{"compound": "NiNbC", "space_group": "P4/nmm, tetragonal", "method": "DFT-PBEsol", "ΔE_f [eV atom⁻¹]": -0.38}
{"compound": "Y₅C", "space_group": "C2/m, monoclinic", "method": "DFT (r2SCAN)", "crystal density [g cm⁻³]": 4.42, "decomposition energy ΔE_d (compound minus competing phases) [meV atom⁻¹]": 29, "cohesive energy (E_coh) [eV atom⁻¹]": 4.88, "D(E_F) [per eV per atom]": 0.65}
{"compound": "TiCsTe₂", "space_group": "R3̄m, rhombohedral", "method": "DFT (r2SCAN)", "calculated band-gap energy [eV]": 0.36}
{"compound": "Mn3CSb", "space_group": "R-3m", "method": "DFT (r2SCAN)", "net magnetic moment μ [μB per atom]": 0.00}
{"compound": "NiSb₂Te₅", "space_group": "P3̄m1, trigonal", "method": "r2SCAN+rVV10", "remark": "the magnetic order is undecided", "net magnetic moment μ [μB per atom]": 0.02}
{"compound": "BaCu2O3", "space_group": "P43212", "method": "r2SCAN+U", "volume per atom [Å³/atom]": 13.8}
{"compound": "BeMnO2", "space_group": "Pca21", "method": "r2SCAN+U", "bulk modulus K [GPa]": 163}
{"compound": "NbIr₂Ba₃KO₁₂", "space_group": "R3m, rhombohedral", "method": "hybrid DFT (HSE06)", "calculated direct band gap [eV]": 1.90}